Calculated properties

BLYP predicts that the point defect Sr$_\text{K}$ (next to 3 Bi and 6 K) in BiK$_{2}$Rb [P$\bar{6}$m2] (1 in every 12 substituted) (remark: doubtful: it includes the strain energy of another functional's geometry) has a substitution energy of -0.18 eV. GGA-PBEsol gives a neutral B interstitial in V15Al [Pm-3m] (32-atom cell) a density of states within about 0.4 eV of the Fermi level of 1.237 states/eV per atom. Experimentally, undoped TiO2 (anatase, I41/amd) has a band gap of 3.2 eV (bulk). DD-PBE0 predicts that the point defect Se$_\text{Ti}$ in anatase (TiO$_{2}$) (1 in every 10 substituted) has a calculated widest gap near the Fermi level of 3.091 eV and a calculated gap between filled and empty levels of 3.091 eV. r2SCAN-L gives Nb5Bi [Cmmm] a calculated band gap of 0.00 eV. LDA gives NbTaPtS$_{4}$Se$_{2}$ [Cm] a density of states within about 0.4 eV of the Fermi level of 0.171 states/eV per atom and an energy of mixing from PtNb2S4Se2 and PtTa2S4Se2 in the C2/m structure of -0.218 meV/atom. r²SCAN predicts that LiZr3 [I4/mmm] has a density of states within about 0.4 eV of the Fermi level of 1.038 states/eV per atom. TASK predicts that GaAl$_{3}$Mg$_{2}$S$_{4}$Se$_{4}$ [P1] (remark: doubtful) has a hole mass (harmonic mean over directions) of 1.574 m_e. LDA predicts that the neutral point defect Rb$_\text{i}$ in PbCdRb$_{2}$ [Cmcm] (pure-element reservoirs, 32-atom supercell) (remark: doubtful: it includes the strain energy of another functional's geometry) has a formation energy of 0.30 eV. GGA-PBEsol predicts that Sc$_{3}$YLa$_{4}$O$_{12}$ [P$\bar{1}$] has a density of 5.940 g/cm³, a mean distance to the nearest neighbour of 2.154 Å, a lattice constant a of 5.687 Å, a lattice constant b of 5.848 Å, a lattice constant c of 8.165 Å and a mean distance from Sc to its 6 nearest neighbours of 2.114 Å. MS1 gives Ca$_{2}$PbSrBa$_{4}$Se$_{6}$S$_{2}$ [P1] (remark: doubtful: it includes the strain energy of another functional's geometry) an energy of mixing from Ba2SrCaSe3S and Ba2PbCaSe3S in the P1 structure of 0.613 meV/atom. r²SCAN gives the (100) surface of MoCo3Ni4 [I4/mmm] (5.2 Å film) a mean distance to the nearest neighbour of 2.444 Å, a distance between the film's outermost nuclei of 3.678 Å and a shortest distance between two atoms of 2.411 Å. GGA-PBEsol gives a (100) film of HfYSb (about 8 Å thick, orientation given in the ordered crystal's axes, with gadolinium in place of the outermost yttrium) a net magnetic moment of 1.34 μB per atom. GGA-PBEsol gives the (100) ReCs$_{2}$FBr$_{5}$ surface [I4mm] (7.5 Å thick film) (remark: not the ground state) a net magnetic moment of 0.33 μB per atom. OFR2 predicts that AgAuAsPO4 [Pm] (remark: doubtful: it includes the strain energy of another functional's geometry) has a formation energy of -0.85 eV per atom. r2SCAN+rVV10 predicts that the (110) surface of MgZrCo2 [Fm-3m] (8.6 Å film) has a work function of 4.17 eV. HSE12s predicts that the (010) Zr$_{8}$N$_{2}$O surface [C2/m] (7.6 Å thick film) has a work function of 2.92 eV.